formula  space group  functional  heat of formation [eV/atom]
barium zinc antimonide (BaZnSb8)  P4/nmm, No. 129  r2SCAN+rVV10  -0.24
rubidium hexafluorotitanate(IV) (Rb2TiF6)  P-3m1, No. 164  DFT-r2SCAN  -3.54
thorium nitride iodide (ThNI)  P4/nmm, No. 129  r2SCAN+rVV10  -2.06
Ca-Pd compound Ca2Pd  Fm-3m, No. 225  DFT-PBE  -0.49